DFT results

Formula & Case & Theory & Remark & Transition level below conduction band (+2/0) [eV] & Transition level above valence band (+2/0) [eV] \\
\hline
peroxide center from intrinsic hole trapping (q = +2) in InGaZnO4 quenched to the amorphous state at 270 K/ps & mean of sites at the valence band edge & DD-PBE0 & a learned potential made the glass; not checked against measurements, and a related check on crystals missed & 2.20 & 1.26 \\